First-principles data

## a-Al2O3 (7.2 OH/nm²), reaction Mo(CO)6 → Mo(CO)5* + CO at a full inhibitor layer of benzenethiol (bound by PhSH + OH* → C6H5S* + H2O; 2.7 per nm²), less one molecule per cell,, slab cell with a surface area of 1.11 nm²
r²SCAN+rVV10 results
remark: one patch of a glass that a learned potential made; the slab has a lower form
length of the reacting Mo–O bond in the transition-state structure: 2.86 angstrom
length of the reacting Mo–C bond in the transition-state structure: 2.85 angstrom

## bare TiN(100), reaction [C2H3O2]* + MoF6 → F* + [C2H3O2]MoF5* at a full inhibitor layer of acetic acid (bound by AcOH → C2H3O2* + ½ H2; 5.6 per nm²), less one molecule per cell,, 1.78 nm² cell
r²SCAN+rVV10 results
length of the reacting Mo–O bond in the transition-state structure: 2.35 angstrom
length of the reacting F–Ti bond in the transition-state structure: 1.78 angstrom
length of the reacting Mo–F bond in the transition-state structure: 2.99 angstrom

## bare W(110), reaction [C2H3O2]* + Mo(MeCp)(CO)2(NO) → [C2H3O2]Mo(MeCp)(CO)(NO)* + CO (Mo(MeCp)(CO)2(NO) = dicarbonyl(methylcyclopentadienyl)(nitrosyl)molybdenum) at a full inhibitor layer of acetic acid (bound by AcOH → C2H3O2* + ½ H2; 7.4 per nm²), 1.48 nm² cell
r²SCAN+rVV10 results
remark: an unconfirmed saddle
length of the reacting Mo–O bond in the transition-state structure: 2.26 angstrom
length of the reacting Mo–C bond in the transition-state structure: 2.32 angstrom